Computed values

At the hybrid DFT (HSE06) level, the (100) surface of stannite CuZn2InS4 (I-42m) (10.8 Å film) shows a computed energy gap of 2.49 eV. According to DFT (PBEsol), a Sn-for-Pt substitution (Sn$_{Pt}$) in L12 Pt$_{3}$In (Pm-3m) (1-in-24 replacement) (remark: doubtful) has a ΔE$_{sub}$ of -0.62 eV. According to hybrid DFT (HSE06), Tl$_{2}$Cu$_{2}$ZrS$_{4}$(010) surface (C2/m) (thickness t = 5.6 Å) has a nearest-neighbor distance averaged over all atoms of 2.444 Å, a slab thickness between the outermost nuclei of 7.045 Å and a minimum nearest-neighbour distance of 2.226 Å. At the DFT (r2SCAN) level, the (100) surface of Ba2O (P4/nmm) (7.6 Å film) shows a surface energy per unit area of 0.32 J m⁻².